Computed values

SevenNet-0 (machine-learned potential) gives a Si atom occupying a N lattice site in nitratine (nitrate of soda) (1 in every 6 substituted) a substitution energy of -3.95 eV.
PBEsol predicts that a (010)-oriented surface of GaSc2N3 (space group Immm) (d_slab = 4.5 Å) has a surface energy of 0.99 J/m².
r2SCAN predicts that NbTaGeSe (space group P1) (remark: doubtful: it includes the strain energy of another functional's geometry) has an energy of mixing from Nb2GeSe and Ta2GeSe in the Imm2 structure of -1.963 meV/atom.
PBEsol gives a (100)-oriented surface of orthorhombic ruthenium diboride (d_slab = 5.7 Å) a surface energy of 2.88 J/m².
PBE predicts that a Mg atom occupying a Cd lattice site (site 2 of 3) in ordered Cd0.6Zn0.4S (space group Cm) (1 in every 9 substituted) has a calculated widest gap near the Fermi level of 1.438 eV and a calculated gap between filled and empty levels of 1.438 eV.
PBE predicts that a neutral As-on-Ga antisite (next to 4 As) in In2Ga2As3Sb (space group Pm) (32-atom cell, from the pure elements) has a formation energy of 1.53 eV.
MACE-MPA-0+D3(BJ) (machine-learned potential) predicts that a neutral native As interstitial in proustite silver orthothioarsenite (28-site supercell, all Δμ = 0 relative to the elemental phases) has a formation energy of 0.84 eV.
SCAN gives MoWSTe3 (space group Imm2) a hole mass (harmonic mean over directions) of 0.596 m_e.